ordered Ti0.5Hf0.5N in No. 166 by HSE => theoretical E_gap 0.00 eV
HgS6Te2Zn7 in No. 156, ε_biax = +2% in the (0001) plane by GW (G0W0@r2SCAN) => theoretical E_gap 1.28 eV